{"compound": "hawleyite (CdS)", "system": "+3% (001) biaxial strain, out-of-plane dimension fixed", "method": "LDA", "strain energy [meV per atom]": 18.41, "⟨σ∥⟩ (tension positive) [GPa]": 3.852}
{"compound": "FeCo7", "space_group": "Fmmm, No. 69", "system": "(010)-plane biaxial strain: -3%", "method": "MACE-MPA-0 (machine-learned potential)", "strain energy [meV per atom]": 15.82, "⟨σ∥⟩ (tension positive) [GPa]": -8.799}
{"compound": "ZrTi4Nb3N8", "space_group": "R3m, No. 160", "system": "+2% [0001] uniaxial strain", "method": "PET-OMAD-S (machine-learned potential)", "strain energy [meV per atom]": 3.470, "stress along the uniaxial loading direction (positive for tension) [GPa]": 5.431}
{"compound": "GeSi3", "space_group": "P2/m", "system": "+1% uniaxial strain along [100]", "method": "PBE", "strain energy [meV per atom]": 1.196, "stress along the uniaxial loading direction (positive for tension) [GPa]": 1.801}
{"compound": "SiSn", "space_group": "Cm", "system": "+1% biaxial strain in the (001) plane", "method": "GFN1-xTB (tight binding)", "strain energy [meV per atom]": 1.619, "⟨σ∥⟩ (tension positive) [GPa]": 0.956}
{"compound": "SnGe2SiO8", "space_group": "P2/m, No. 10", "system": "(001)-plane biaxial strain: +1%", "method": "MACE-MPA-0 (machine-learned potential)", "strain energy [meV per atom]": 2.142, "⟨σ∥⟩ (tension positive) [GPa]": 3.421}
{"compound": "MnFeGa4O8", "space_group": "F-43m, No. 216", "system": "-3.6% [110] uniaxial strain", "method": "PET-OMat-S (machine-learned potential)", "remark": "not the ground state", "strain energy [meV per atom]": 7.890, "stress along the uniaxial loading direction (positive for tension) [GPa]": -6.492}
{"compound": "Cd3ZnS4", "space_group": "P3m1, No. 156", "system": "(0001)-plane biaxial strain: +1.2%", "method": "Stillinger-Weber (force field)", "strain energy [meV per atom]": 3.063, "⟨σ∥⟩ (tension positive) [GPa]": 1.720}
{"compound": "NaLaTi2O6", "space_group": "P4/mmm, No. 123", "system": "+2% (110) biaxial strain, out-of-plane dimension fixed", "method": "PET-OMat-S+D3(BJ) (machine-learned potential)", "strain energy [meV per atom]": 12.19, "⟨σ∥⟩ (tension positive) [GPa]": 7.955}
{"compound": "CdZnSe2", "space_group": "P3m1", "system": "+1.5% shear strain between [1-100] and [0001]", "method": "Stillinger-Weber (force field)", "strain energy [meV per atom]": 0.429, "shear stress σs [GPa]": 0.355}
{"compound": "Cd6Se5Te", "space_group": "R3, No. 146", "system": "+3% [0001] uniaxial strain", "method": "PET-OMAD-S (machine-learned potential)", "strain energy [meV per atom]": 4.621, "stress along the uniaxial loading direction (positive for tension) [GPa]": 1.749}
{"compound": "In3GaP4", "space_group": "P-43m, No. 215", "system": "-1% [111] uniaxial strain", "method": "PBEsol", "strain energy [meV per atom]": 0.903, "stress along the uniaxial loading direction (positive for tension) [GPa]": -1.166}
{"compound": "SnGe3S4", "space_group": "C2/m, No. 12", "system": "(001)-plane biaxial strain: -3%", "method": "LDA", "strain energy [meV per atom]": 13.36, "⟨σ∥⟩ (tension positive) [GPa]": -3.313}
{"compound": "A15 V3Si", "space_group": "Pm-3n, No. 223", "system": "(001)-plane biaxial strain: +0.5%", "method": "PBEsol", "strain energy [meV per atom]": 0.086, "⟨σ∥⟩ (tension positive) [GPa]": 0.990}
{"compound": "Zr3AlN", "space_group": "Cmcm, No. 63", "system": "(001)-plane biaxial strain: -0.5%", "method": "SevenNet-0 (machine-learned potential)", "strain energy [meV per atom]": 0.545, "⟨σ∥⟩ (tension positive) [GPa]": -0.988}
{"compound": "B1 SiC", "system": "(001)-plane biaxial strain: +1%", "method": "non-SCC DFTB (tight binding)", "strain energy [meV per atom]": 10.22, "⟨σ∥⟩ (tension positive) [GPa]": 13.97}
{"compound": "CdZnSeTe", "space_group": "P3m1, No. 156", "system": "(10-10)-plane biaxial strain: +1.5%", "method": "PET-OMat-S (machine-learned potential)", "strain energy [meV per atom]": 3.191, "⟨σ∥⟩ (tension positive) [GPa]": 1.115}
{"compound": "C", "space_group": "Fd-3m, No. 227", "system": "-3% [001] uniaxial strain", "method": "LDA", "strain energy [meV per atom]": 17.13, "stress along the uniaxial loading direction (positive for tension) [GPa]": -32.61}
{"compound": "monoclinic WO3", "space_group": "P21/c, No. 14", "system": "(001)-plane biaxial strain: -0.8%", "method": "PET-OMat-S (machine-learned potential)", "remark": "doubtful", "strain energy [meV per atom]": 1.127, "⟨σ∥⟩ (tension positive) [GPa]": -1.037}
{"compound": "MnCoB8", "space_group": "P2/m, No. 10", "system": "+3% (001) biaxial strain, out-of-plane dimension fixed", "method": "SevenNet-l3i5 (machine-learned potential)", "strain energy [meV per atom]": 19.24, "⟨σ∥⟩ (tension positive) [GPa]": 13.80}
{"compound": "Mg5CdO6", "space_group": "C2/m, No. 12", "system": "(001)-plane biaxial strain: +1.5%", "method": "PBEsol", "strain energy [meV per atom]": 4.423, "⟨σ∥⟩ (tension positive) [GPa]": 4.879}
{"compound": "TiHfCN", "space_group": "P4/mmm, No. 123", "system": "+2% (001) biaxial strain, out-of-plane dimension fixed", "method": "PET-MAD-S 1.6 (machine-learned potential)", "strain energy [meV per atom]": 16.06, "⟨σ∥⟩ (tension positive) [GPa]": 11.06}
{"compound": "Ga8P7Sb", "space_group": "Cm, No. 8", "system": "+4.5% [010] uniaxial strain", "method": "GFN1-xTB (tight binding)", "strain energy [meV per atom]": 12.80, "stress along the uniaxial loading direction (positive for tension) [GPa]": 3.801}
{"compound": "SrCaC2O6", "space_group": "Pmc21, No. 26", "system": "(001)-plane biaxial strain: +0.75%", "method": "CHGNet 0.3.0 (machine-learned potential)", "strain energy [meV per atom]": 0.381, "⟨σ∥⟩ (tension positive) [GPa]": 0.612}